First-principles data

We ran GFN1-xTB (tight binding) on SnSi3CGe3 [No. 156] and found that its mean density of states in a window of roughly ±0.2 eV centred on E_F is 0.149 states/eV per atom, its Hill shear modulus is 32.85 GPa, its aggregate Young's modulus Y (VRH) is 87.27 GPa, its elastic modulus C11 is 136.9 GPa, its elastic modulus C12 is 70.63 GPa and its elastic modulus C13 is 52.32 GPa.

We ran PBEsol on Ta4VFe5 [P4/mmm] and found that its elastic modulus C13 is 192.4 GPa, its elastic modulus C33 is 334.2 GPa, its elastic modulus C44 is 68.33 GPa, its largest on-site spin moment is 1.083 μB, its Voigt-Reuss-Hill Poisson ratio ν_VRH is 0.365 and its speed of sound (longitudinal, polycrystalline) is 5.043 km/s.

When Rb2GeSe2O8 [No. 166] is calculated with revTPSS, the volume is 16 Å³/atom.

We ran rVV10 on WMo2SnSe8 [P3m1] (on the lattice of WMo2VSe8) and found that its average nearest-neighbor distance ⟨d_NN⟩ is 2.635 Å and its average Sn-site bond length (6 nearest neighbors) is 2.845 Å.

We ran rev-vdW-DF2 on CaSbS2F [No. 129] and found that its E_form is -1.9 eV atom⁻¹.

We ran HSEsol on LuNb2Al4 [No. 139] and found that its volume is 18 Å³/atom.

When Ge2Bi2Te5 [Cm] (-0.8% biaxial strain in the (100) plane) is calculated with PBEsol (remark: doubtful: the gap is so narrow that the bands may be crossed or inverted), the calculated energy gap is 0.1 eV.

We ran rVV10 on Ni5GaSe2 [No. 139] (-3% biaxial strain in the (001) plane) and found that its volume is 15 Å³/atom.

We ran mBEEF on RbKCdO2 [No. 107] (+1.5% biaxial strain in the (001) plane) and found that its conduction-band effective mass is 0.73 m_0.

When Mg2Ta2O7 [No. 227] is calculated with vdW-DF2, the calculated lowest direct band-gap energy E_dir is 2.806 eV.

We ran GFN1-xTB (tight binding) on Ge3Si [No. 11] (+2% biaxial strain in the (001) plane, other dimensions held) and found that its strain energy per atom is 9.544 meV per atom and its average in-plane stress (tensile positive) is 3.040 GPa.

When Cd3Sn2Se2Te3 [No. 12] (on the lattice of Pb3Sn2Se2Te3) is calculated with PBEsol, the mean density of states in a window of roughly ±0.2 eV centred on E_F is 0.074 states/eV per atom.

We ran PBEsol on CdPb5S2Se4 [No. 1] (on the lattice of CdHg5S2Se4) (remark: doubtful) and found that its harmonic average of the effective mass of holes over crystal directions is 0.528 m_0.

We ran PBEsol on UCu2Si2 [I4/mmm] and found that its mean density of states in a window of roughly ±0.2 eV centred on E_F is 1.376 states/eV per atom, its spin polarization P close to the Fermi level is 72.35 %, its Hill shear modulus is 78.29 GPa, its aggregate Young's modulus Y (VRH) is 199.1 GPa, its elastic modulus C11 is 237.7 GPa and its elastic modulus C12 is 78.32 GPa.

When full-Heusler MnCo2Si (+2% biaxial strain in the (111) plane, other dimensions held) is calculated with PBEsol+DMFT, the largest screened d-shell local moment in the paramagnetic phase is 3.358 μB and the instantaneous d-shell moment (maximum over sites) is 3.547 μB.

When Mg2SnGeO6 [No. 12] is calculated with rigid-ion Morse (force field), the volume is 10 Å³/atom.